Calculated properties

Calculations on a surface Zn atom (bonded to 3 O, and to O of the adsorbate; 1.6 Å below the adsorbate-free surface's top heavy atom) beside intact adsorbed H2O on bare amorphous InGaZnO4 (coverage 0.86 per nm²) with HSE06 ΔSCF on r²SCAN+rVV10 geometries (remark: its lab check passed, but had no case like this; one small patch, and a learned potential made the glass; its calibration, in a metal, may not carry over; at best metastable, as a reacted form is lower) yield a Zn 2p3/2 BE (vs. E_vac of the adsorbate-free surface, one-point calibration to experiment) of 1027.75 eV.